{"compound": "monoclinic C14H10N4S4", "space_group": "C2/m", "system": "-3.6% [001] uniaxial strain", "method": "rVV10", "near-Fermi-level density of states (DOS, window half-width ≈ 0.4 eV) [states/eV per atom]": 0.177, "elastic strain energy [meV per atom]": 3.004, "tension-positive uniaxial stress [GPa]": -2.712}